fluorine substituting for oxygen in amorphous indium gallium zinc oxide (In:Ga:Zn = 1:3:2), Fermi energy at the conduction band edge, ½F2 and ½O2 reference states, O site formerly bound to Ga (1.84 Å), Zn (1.89 Å), In (2.16 Å)
functional: HISS
remark: a learned potential made the glass; not checked against measurements; one site in one model; may include the glass's own relaxation
E^f (q = +1): -0.15 eV

amorphous SiO2 with 4.1 OH/nm², bis(ethylbenzene)molybdenum adsorbed on a full inhibitor layer of acetic acid (bound by AcOH + OH* → C2H3O2* + H2O; 3.4 per nm²), slab cell with a surface area of 1.45 nm²
functional: transition-state theory on optB88-vdW//r²SCAN+rVV10
remark: not checked against measurements; one patch of a glass that a learned potential made; the slab has a lower form; with estimated vibrations
Arrhenius activation energy Ea,des for desorption of the intact molecule, T = 250 °C: 0.86 eV
log10(k_des/s⁻¹) for molecular desorption at 150 °C: 8.1
log10(k_des/s⁻¹) for molecular desorption at 250 °C: 10.1
log10(k_des/s⁻¹) for molecular desorption at 350 °C: 11.4

zinc-blende GaAs (F-43m), interstitial Fe, charge +1, 3 unpaired electrons
functional: DFT (PBEsol)
radial distance R of the 2 nearest Ga atoms from Fe: 2.55 Å
separation between iron and its 3rd closest neighbouring gallium atom: 2.56 Å
d(Fe–Ga) for the 4th nearest Ga atom: 2.58 Å
radial distance R of the 2 nearest As atoms from Fe: 2.73 Å
separation between iron and its 3rd closest neighbouring arsenic atom: 2.75 Å
iron–arsenic separation for the 4th to 6th closest neighbouring arsenic atoms: 2.93 Å

the gas-phase dissociative electron attachment e⁻ + Hnacnac → CH3NHCCHC(CH3)NCH3⁻ + CH3, parent molecule: N,N'-dimethyl-2,4-pentanediimine (enamine)
functional: ωB97M-V//ωB97X-D3(BJ)
remark: not checked against measurements
thermochemical threshold at 0 K: 2.98 eV

gas-phase ion-pair formation e⁻ + AlCl3(NMe3) → AlCl3⁻ + NMe3⁺ + e⁻
functional: B2GP-PLYP-D3(BJ)//ωB97X-D3(BJ)
remark: not checked against measurements
thermochemical threshold at 0 K: 8.32 eV

non-crystalline In–Ga–Zn oxide with [In]:[Ga]:[Zn] = 5:1:3, 24 Zn atoms, defect-free quenched configuration #1
functional: r2SCAN meta-GGA
remark: such values missed their lab check; a learned potential made the glass
mean absolute ⁶⁷Zn quadrupolar coupling constant C_Q over all sites: 21.2 MHz
average absolute ⁶⁷Zn NQCC (C_Q) across the 17 sites bonded to 4 O atoms: 20.8 MHz
average absolute ⁶⁷Zn NQCC (C_Q) across the 5 sites bonded to 5 O atoms: 18.9 MHz

amorphous-phase InGaZnO4, O atom (bonded to 3 In and 1 Zn; 3.48 Å from the defect) at interstitial H (charge +1; as a hydroxyl; nearest metals Ga at 2.3 Å, Zn at 2.5 Å, Zn at 2.5 Å, In at 2.6 Å and Zn at 2.7 Å)
functional: r2SCAN meta-GGA
remark: not checked against measurements; a learned potential made the glass; without the cell's charged background, about 0.2 eV higher per unit of positive charge; with the core hole its sign may differ
initial-state O 1s core-level shift (CLS) from the mean O binding energy in the defect-free film: -0.25 eV
change in the atom's initial-state O 1s binding energy on introducing the defect: 0.07 eV

non-crystalline In–Ga–Zn oxide with [In]:[Ga]:[Zn] = 4:1:1, O atom (bonded to 2 In and 1 Ga; 3.70 Å from the defect) at interstitial H (charge +1; as a hydroxyl; nearest metals In at 2.5 Å, In at 2.6 Å, In at 2.8 Å, Ga at 3.1 Å and In at 3.1 Å)
functional: LAK on r²SCAN geometries
remark: such values missed their lab check; a learned potential made the glass
nuclear quadrupole coupling constant C_Q of ¹⁷O: 4.84 MHz